Within HSE06 hybrid DFT, Sr<sub>Hf</sub>-W<sub>Hf</sub> in ordered Hf<sub>0.5</sub>Zr<sub>0.5</sub>O<sub>2</sub> (space group Pc) (polar orthorhombic phase, Hf and Zr in alternate (001) planes, charge -2, spin 1, about C1 symmetry, nucleus: Hf with 7 O at 2.04 to 2.24 Å, 3.47 Å from the atom with the most spin) (remark: hardly checked against measurements for such a metal; the isotropic part lacks core polarization) is found to have a ¹⁷⁷Hf principal hyperfine coupling constant (smallest in magnitude) of 6.57 MHz, a ¹⁷⁷Hf A-tensor eigenvalue of intermediate magnitude of 6.99 MHz and a largest-magnitude principal value of the ¹⁷⁷Hf hyperfine tensor of 7.69 MHz.
Os<sub>Hf</sub> in m-hafnium dioxide (charge -1, spin 1/2, about C1 symmetry, nucleus: Hf with 7 O at 2.03 to 2.26 Å, 3.33 Å from the atom with the most spin) was studied in HSE06 hybrid DFT (remark: hardly checked against measurements for such a metal; the isotropic part lacks core polarization), where its ¹⁷⁷Hf principal hyperfine coupling constant (smallest in magnitude) equals 12.4 MHz, its ¹⁷⁷Hf A-tensor eigenvalue of intermediate magnitude equals 12.6 MHz and its largest-magnitude principal value of the ¹⁷⁷Hf hyperfine tensor equals 14.2 MHz.
Within HSE06 hybrid DFT, N<sub>O</sub>-Si<sub>Hf</sub> in hafnium(IV) silicate (HfSiO<sub>4</sub>) (space group I4<sub>1</sub>/amd) (charge -2, spin 1/2, about C1 symmetry, nucleus: Hf with 7 O at 2.12 to 2.29 Å and 1 N at 2.15 Å, 3.05 Å from the atom with the most spin) (remark: the isotropic part lacks core polarization) is found to have a ¹⁷⁷Hf principal hyperfine coupling constant (smallest in magnitude) of 7.44 MHz, a ¹⁷⁷Hf A-tensor eigenvalue of intermediate magnitude of 7.99 MHz and a largest-magnitude principal value of the ¹⁷⁷Hf hyperfine tensor of 8.35 MHz.